DFT-LDA predicts that Hf3C2 in P-3m1, No. 164 (on the lattice of Sc3C2) has a density of states within about 0.2 eV of the Fermi level of 0.546 states/eV per atom.
hybrid DFT (HSE06) gives SnBaF6 in R-3m, No. 166 (on the lattice of BaIrF6) a theoretical band gap of 7.66 eV.
PET-MAD-S 1.6 (machine-learned potential) gives RhRuSrAs2 in I-4m2, No. 119 a shear modulus (Hill average) of 33.25 GPa, a Young's modulus (Hill average) of 87.38 GPa, an elastic constant C11 of 167.4 GPa, an elastic constant C12 of 58.53 GPa, an elastic constant C13 of 48.57 GPa and an elastic constant C33 of 92.01 GPa.
PBEsol+DMFT gives 2H-MoTe2 in P6_3/mmc, No. 194 (+2% biaxial strain in the (0001) plane) a largest lasting moment of a d shell in the paramagnet of 0.035 μB and a largest instantaneous moment of a d shell of 1.799 μB.
HSE06+BSE predicts that PbSn3Cl4I4 in P1, No. 1 has a refractive index at 589 nm with excitons of 2.766.
PET-MAD-S 1.6 (machine-learned potential) gives MgSrBaB2S6 in Cm, No. 8 a volume of 21.9 Å³ per atom.
DFT (PBEsol) gives Al3GaB2Sb6 in P3m1, No. 156 an elastic constant C44 of 29.45 GPa, a Poisson's ratio (Hill average) of 0.269, a Vickers hardness (empirical estimate) of 5.088 GPa, a longitudinal speed of sound in a polycrystal of 4.644 km/s, a transverse speed of sound in a polycrystal of 2.611 km/s and an elastic Debye temperature of 294.7 K.
PET-OMat-S (machine-learned potential) gives AlGe3C3N in Pm, No. 6 a shear modulus (Hill average) of 135.2 GPa, a Young's modulus (Hill average) of 318.5 GPa, a highest zone-centre vibration of the computed cell of 758.4 cm⁻¹, a Poisson's ratio (Hill average) of 0.177, a Vickers hardness (empirical estimate) of 20.42 GPa and a longitudinal speed of sound in a polycrystal of 8.196 km/s.
DFT (r2SCAN) gives Ti4ZrN4 in I4/m (-3% biaxial strain in the (001) plane) a lowest optical phonon at the zone centre (negative if imaginary) of 200.1 cm⁻¹.
vdW-DF-cx predicts that TiZr2HfN2 in Pm, No. 6 (remark: doubtful: it includes the strain energy of another functional's geometry) has a formation energy of -1.40 eV per atom.
r²SCAN+D3(BJ) predicts that AuSc5 in C2/m, No. 12 has a density of states within about 0.2 eV of the Fermi level of 1.246 states/eV per atom.
HSEsol gives Zr2CoIr3In2 in C222 (+3% biaxial strain in the (010) plane) a volume of 16.5 Å³ per atom.
DFT (PBEsol) predicts that Ag2LaGeSi in I4mm, No. 107 has a density of states within about 0.2 eV of the Fermi level of 0.257 states/eV per atom.
DFT (r2SCAN) predicts that SnNi2MnSc2 in P-3m1, No. 164 has a density of 6.427 g/cm³, a mean distance to the nearest neighbour of 2.675 Å, a lattice constant a of 4.514 Å, a lattice constant c of 5.576 Å and a mean distance from the Ni site to its 14 nearest neighbours of 3.020 Å.
PBEsol+D3(BJ) gives MgCa2H6 in P-3m1, No. 164 a volume of 9.7 Å³ per atom.
DFT (PBEsol) gives PtIr5 in P4/mmm, No. 123 an elastic constant C33 of 571.9 GPa, an elastic constant C44 of 221.5 GPa, a Drude plasma energy (mean over directions) of 8.547 eV, a Drude plasma energy (in the basal plane) of 8.911 eV, a Drude plasma energy (along c) of 7.767 eV and a resistivity times mean free path, ρλ (mean over directions) of 4.391 10⁻¹⁶ Ω m².